Calculated properties

LaCuOTe (P4/nmm), (100) surface, 8.3 Å film
functional: MS2
ionisation energy: 3.1 eV

VCl3 (R-3), sheet, 2 layers
functional: revPBE
net magnetization: 0.5 μB/atom